{"compound": "2H-WTe2", "system": "zirconium-on-tungsten substitution (Zr_W), 1 in 8", "method": "HSE06", "remark": "doubtful: it includes the strain energy of another functional's geometry", "substitutional energy [eV]": -1.5}
{"compound": "B1 ZnO", "system": "rhodium-on-zinc substitution (Rh_Zn), 1 in 16", "method": "MS0", "substitutional energy [eV]": 2.7}
{"compound": "Ag2HgSiS2Se2", "space_group": "C2", "system": "tellurium-on-selenium substitution (Te_Se), 1 in 8", "method": "HSE06", "remark": "doubtful: it includes the strain energy of another functional's geometry", "substitutional energy [eV]": 0.4}
{"compound": "hcp Co", "space_group": "P63/mmc", "system": "gallium substitutional (Ga_Co), 1 in 36", "method": "SOGGA", "remark": "doubtful: it includes the strain energy of another functional's geometry", "substitutional energy [eV]": -0.5}
{"compound": "Ba2GeBi2", "space_group": "C2/m", "system": "Rb substituting for Ba (10-fold site), 1 in 12", "method": "HSE06", "substitutional energy [eV]": 1.9}
{"compound": "Y4GaAsS2", "space_group": "P2/m", "system": "chlorine-on-sulfur substitution (Cl_S) (site 2 of 2), 1 in 8", "method": "r2SCAN", "substitutional energy [eV]": 1.2}
{"compound": "In2Ga2BAs5", "space_group": "Cm", "system": "nitrogen-on-arsenic substitution (N_As) (site 2 of 5), 1 in 15", "method": "vdW-DF3-opt1", "remark": "doubtful: it includes the strain energy of another functional's geometry", "substitutional energy [eV]": 0.3}
{"compound": "Ba2MgPtO6", "space_group": "Fm-3m", "system": "Zn substituting for Mg, 1 in 4", "method": "HSE06", "remark": "doubtful: the cells may be in different spin or electronic states, so their differences needn't come from the stated change", "substitutional energy [eV]": 2.9}
{"compound": "A15 Nb3Ge", "system": "lead-on-germanium substitution (Pb_Ge), 1 in 8", "method": "PET-OMat-S (machine-learned potential)", "substitutional energy [eV]": 1.7}
{"compound": "Zr5FeSb3", "space_group": "P63/mcm", "system": "manganese-on-iron substitution (Mn_Fe), 1 in 4", "method": "r2SCAN", "remark": "doubtful", "substitutional energy [eV]": 0.3}
{"compound": "fluorite-type CoSi2", "space_group": "Fm-3m", "system": "niobium-on-silicon substitution (Nb_Si), 1 in 16", "method": "r²SCAN+SOC", "substitutional energy [eV]": 0.6}
{"compound": "La3B2N4", "space_group": "Immm", "system": "F substituting for N, 1 in 16", "method": "r2SCAN", "substitutional energy [eV]": -2.0}
{"compound": "Ag2MnSnS4", "space_group": "I-4", "system": "aluminum-on-tin substitution (Al_Sn), 1 in 4", "method": "r²SCAN+rVV10", "substitutional energy [eV]": -1.3}
{"compound": "GaAl3PAs3", "space_group": "Amm2", "system": "tin-on-arsenic substitution (Sn_As) (next to 4 Al), 1 in 18", "method": "AM05", "remark": "doubtful: it includes the strain energy of another functional's geometry", "substitutional energy [eV]": 2.6}
{"compound": "Ba2Pt3ZnSi4", "space_group": "C222", "system": "strontium-on-barium substitution (Sr_Ba), 1 in 6", "method": "PBEsol", "substitutional energy [eV]": -0.4}
{"compound": "Bi2OS2", "space_group": "Cmc21", "system": "lead-on-bismuth substitution (Pb_Bi) (3-fold site), 1 in 12", "method": "HSE06", "remark": "doubtful: it includes the strain energy of another functional's geometry", "substitutional energy [eV]": 1.0}